With HSE06-D3(BJ) on r2SCAN+rVV10 geometries, we obtain for a parallel bilayer of SnS2 on H-MoTe2 in AbA AbC stacking (sites lettered from the bottom, anions in capitals, strained to a common lattice) (remark: not checked against measurements; sensitive to the layer spacing, which this method didn't relax) a total energy relative to the AbA BcA stacking configuration of 147.31 meV per unit cell.
With optB86b-vdW, we obtain for a parallel bilayer of ZrS2 on H-MoTe2 midway between AbA BcA and AbA CaB stacking (sites lettered from the bottom, anions in capitals, strained to a common lattice) (remark: not checked against measurements; rough, as the gap is nearly or fully closed; sensitive to the choice of valence shells) a total energy relative to the AbA BcA stacking configuration of 31.47 meV per unit cell and a vertical distance between the nearest atomic planes of adjacent layers of 3.281 Å.
Calculations on a parallel bilayer of PtS2 on H-MoTe2 in AbA AbC stacking (sites lettered from the bottom, anions in capitals, strained to a common lattice) with r2SCAN+rVV10 (remark: not checked against measurements) yield a total energy relative to the AbA BcA stacking configuration of 101.35 meV per unit cell, a vertical distance between the nearest atomic planes of adjacent layers of 3.975 Å and an electrostatic potential of the top vacuum region relative to the bottom one of -113.5 mV.